First-principles data

Q: What does DFT (LDA) give for NaTaS$_2$O in P4/mmm, #123 (remark: doubtful: the cell and its end members may not have kept one structure)?
A: The ΔH$_{mix}$ relative to NaTaO$_3$ (Pm-3m) and NaTaS$_3$ (Pm-3m) is -33.09 meV per atom.